Computed values

formula  symmetry  method  result
Ca₄SiP₄  P-43n  r²SCAN  elastic shear modulus 38.8 GPa; tensile modulus 96.1 GPa; Poisson ratio 0.24; mass density 2.49 g/cm^3; bulk modulus B 61.3 GPa; A^U 0.00
UO₂I  Cmcm  HSE06  computed band-gap energy 1.77 eV
Ta₂RuB₂ (tantalum ruthenium boride)  P4/mbm  r²SCAN  ε2 at 3 eV excluding the intraband (Drude) term 18; ε2 at 5 eV excluding the intraband (Drude) term 12
NaTiCl2F2  C2/c  r2SCAN+U  conduction-band effective mass 13.00 m_e